First-principles data

Task: estimate the HSE06 with spin-orbit coupling where it matters, at 300 K result for Ba3GeO in Pnma, orthorhombic.
Answer: density-of-states mass of the electrons in HSE06 0.39 mₑ

Task: estimate the HSE06 with spin-orbit coupling where it matters, at 300 K result for BaSrZrSnO6 in F-43m (carriers: electrons).
Answer: density-of-states mass of the electrons in HSE06 0.42 mₑ

Task: estimate the HSE06 with spin-orbit coupling where it matters, at 300 K result for thallium tin triiodide in Cmcm, orthorhombic.
Answer: density-of-states mass of the electrons in HSE06 0.39 mₑ

Task: estimate the HSE06 with spin-orbit coupling where it matters, at 300 K result for Li3VO4 in Pmn21 (carriers: both).
Answer: density-of-states mass of the electrons in HSE06 21.23 mₑ and density-of-states mass of the holes in HSE06 5.43 mₑ